Calculated properties

formula & case & method & remark & ALD window upper limit (scan range 50–400 °C) [°C] \\
\hline
thermal ALD of Ni on Ni(111) from Ni(dmap)2, then O2, then NH3 & doses: 10 Pa for 2 s then 100 Pa for 10 s then 100 Pa for 10 s, with 5 s purges, dmap: 1-dimethylamino-2-propoxide & a mean-field microkinetic model on r²SCAN+rVV10//rev-vdW-DF2 (worse than guessing on published processes) & this model missed its lab check; the model has no sink for the precursor's carbon, so any that stays limits growth; no sign that the precursor is stable; saturation is unsure, as dense layers rebuild the surface & 400 \\
thermal ALD of Rh on Rh(211) from [RhCl(CO)2]2, then O3, then H2 & doses: 10 Pa for 2 s then 100 Pa for 10 s then 100 Pa for 10 s, with 5 s purges & a mean-field microkinetic model on RPBE//rev-vdW-DF2 (worse than guessing on published processes) & this model missed its lab check; every site acts as a step edge in the model; the model has no sink for the precursor's carbon, so any that stays limits growth; no sign that the precursor is stable & 175 \\